transition-state theory on CCSD(T)//PBE0-D3(BJ) run on gas-phase reaction ZrEtCl3 → ZrHCl3 + C2H4 (remark: not checked against measurements; the saddle lies below the separated products) finished: log10 of the first-order rate coefficient at the high-pressure limit, in s⁻¹, at 200 °C = -1.0, log10 of the first-order rate coefficient at the high-pressure limit, in s⁻¹, at 300 °C = 1.4, log10 of the first-order rate coefficient at the high-pressure limit, in s⁻¹, at 400 °C = 3.1
transition-state theory on CCSD(T)//PBE0-D3(BJ) run on the gas-phase reaction BH2I → BH + HI (remark: not checked against measurements; the saddle lies below the separated products) finished: log10 of the first-order rate coefficient at the high-pressure limit, in s⁻¹, at 200 °C = -28.9, log10 of the first-order rate coefficient at the high-pressure limit, in s⁻¹, at 300 °C = -21.3, log10 of the first-order rate coefficient at the high-pressure limit, in s⁻¹, at 400 °C = -15.8
transition-state theory on r2SCAN-D4//PBE0-D3(BJ) run on gas-phase reaction InH2(NEt2) → InH + HNEt2 (remark: not checked against measurements) finished: log10 of the first-order rate coefficient at the high-pressure limit, in s⁻¹, at 200 °C = -5.7, log10 of the first-order rate coefficient at the high-pressure limit, in s⁻¹, at 300 °C = -2.4, log10 of the first-order rate coefficient at the high-pressure limit, in s⁻¹, at 400 °C = -0.1
transition-state theory on ωB97M(2)//PBE0-D3(BJ) run on gas-phase reaction GaCl2(NHtBu) → GaCl2(NH2) + Me2C=CH2 (remark: not checked against measurements) finished: log10 of the first-order rate coefficient at the high-pressure limit, in s⁻¹, at 200 °C = -19.2, log10 of the first-order rate coefficient at the high-pressure limit, in s⁻¹, at 300 °C = -13.4, log10 of the first-order rate coefficient at the high-pressure limit, in s⁻¹, at 400 °C = -9.4
transition-state theory on ωB97M-V//PBE0-D3(BJ) run on the gas-phase reaction WO2(NMe2)2 → WO2H(NMe2) + MeN=CH2 (remark: not checked against measurements) finished: log10 of the first-order rate coefficient at the high-pressure limit, in s⁻¹, at 200 °C = -11.0, log10 of the first-order rate coefficient at the high-pressure limit, in s⁻¹, at 300 °C = -6.8, log10 of the first-order rate coefficient at the high-pressure limit, in s⁻¹, at 400 °C = -3.8
transition-state theory on r2SCAN-D4//PBE0-D3(BJ) run on gas-phase reaction CoHCl → Co + HCl (remark: not checked against measurements; the saddle lies below the separated products) finished: log10 of the first-order rate coefficient at the high-pressure limit, in s⁻¹, at 200 °C = -8.5, log10 of the first-order rate coefficient at the high-pressure limit, in s⁻¹, at 300 °C = -4.4, log10 of the first-order rate coefficient at the high-pressure limit, in s⁻¹, at 400 °C = -1.5
transition-state theory on PBE0-D3(BJ) run on gas-phase reaction ZnMe(NHMe) → ZnHMe + HN=CH2 (remark: not checked against measurements) finished: log10 of the first-order rate coefficient at the high-pressure limit, in s⁻¹, at 200 °C = -7.0, log10 of the first-order rate coefficient at the high-pressure limit, in s⁻¹, at 300 °C = -3.6, log10 of the first-order rate coefficient at the high-pressure limit, in s⁻¹, at 400 °C = -1.1
transition-state theory on PBE0-D3(BJ) run on gas-phase reaction PbEt2 → PbHEt + C2H4 (remark: not checked against measurements; the saddle lies below the separated products) finished: log10 of the first-order rate coefficient at the high-pressure limit, in s⁻¹, at 200 °C = 2.0, log10 of the first-order rate coefficient at the high-pressure limit, in s⁻¹, at 300 °C = 4.0, log10 of the first-order rate coefficient at the high-pressure limit, in s⁻¹, at 400 °C = 5.4
transition-state theory on r2SCAN-D4//PBE0-D3(BJ) run on gas-phase reaction AlH2(OMe) → AlH + MeOH (remark: not checked against measurements) finished: log10 of the first-order rate coefficient at the high-pressure limit, in s⁻¹, at 200 °C = -17.5, log10 of the first-order rate coefficient at the high-pressure limit, in s⁻¹, at 300 °C = -12.0, log10 of the first-order rate coefficient at the high-pressure limit, in s⁻¹, at 400 °C = -8.2
transition-state theory on r2SCAN-D4//PBE0-D3(BJ) run on the gas-phase reaction GaMe2(NHtBu) → GaMe2(NH2) + Me2C=CH2 (remark: not checked against measurements) finished: log10 of the first-order rate coefficient at the high-pressure limit, in s⁻¹, at 200 °C = -17.4, log10 of the first-order rate coefficient at the high-pressure limit, in s⁻¹, at 300 °C = -12.0, log10 of the first-order rate coefficient at the high-pressure limit, in s⁻¹, at 400 °C = -8.2
transition-state theory on PBE0-D3(BJ) run on the gas-phase reaction Hf(iPr)(NMe2)3 → HfH(NMe2)3 + propene (remark: not checked against measurements) finished: log10 of the first-order rate coefficient at the high-pressure limit, in s⁻¹, at 200 °C = -2.8, log10 of the first-order rate coefficient at the high-pressure limit, in s⁻¹, at 300 °C = 0.0, log10 of the first-order rate coefficient at the high-pressure limit, in s⁻¹, at 400 °C = 1.9
transition-state theory on PBE0-D3(BJ) run on gas-phase reaction GaH2(NiPr2) → GaH3 + iPrN=CMe2 (remark: not checked against measurements) finished: log10 of the first-order rate coefficient at the high-pressure limit, in s⁻¹, at 200 °C = -1.2, log10 of the first-order rate coefficient at the high-pressure limit, in s⁻¹, at 300 °C = 1.4, log10 of the first-order rate coefficient at the high-pressure limit, in s⁻¹, at 400 °C = 3.2
transition-state theory on r2SCAN-D4//PBE0-D3(BJ) run on gas-phase reaction Bi(NEtMe)3 → Bi(NHMe)(NEtMe)2 + C2H4 (remark: not checked against measurements) finished: log10 of the first-order rate coefficient at the high-pressure limit, in s⁻¹, at 200 °C = -12.9, log10 of the first-order rate coefficient at the high-pressure limit, in s⁻¹, at 300 °C = -8.3, log10 of the first-order rate coefficient at the high-pressure limit, in s⁻¹, at 400 °C = -5.1
transition-state theory on ωB97M-V//PBE0-D3(BJ) run on gas-phase reaction La(iPr)3 → LaH(iPr)2 + propene (remark: not checked against measurements; the saddle lies below the separated products) finished: log10 of the first-order rate coefficient at the high-pressure limit, in s⁻¹, at 200 °C = 5.8, log10 of the first-order rate coefficient at the high-pressure limit, in s⁻¹, at 300 °C = 7.2, log10 of the first-order rate coefficient at the high-pressure limit, in s⁻¹, at 400 °C = 8.1
transition-state theory on CCSD(T)//ωB97M-V run on gas-phase reaction BiH2(vinyl) → BiH3 + C2H2 (remark: not checked against measurements; a lower saddle may have been missed) finished: log10 of the first-order rate coefficient at the high-pressure limit, in s⁻¹, at 200 °C = -16.9, log10 of the first-order rate coefficient at the high-pressure limit, in s⁻¹, at 300 °C = -11.5, log10 of the first-order rate coefficient at the high-pressure limit, in s⁻¹, at 400 °C = -7.7
transition-state theory on PBE0-D3(BJ) run on gas-phase reaction Hf(tBu)4 → HfH(tBu)3 + Me2C=CH2 (remark: not checked against measurements) finished: log10 of the first-order rate coefficient at the high-pressure limit, in s⁻¹, at 200 °C = -4.4, log10 of the first-order rate coefficient at the high-pressure limit, in s⁻¹, at 300 °C = -1.3, log10 of the first-order rate coefficient at the high-pressure limit, in s⁻¹, at 400 °C = 0.9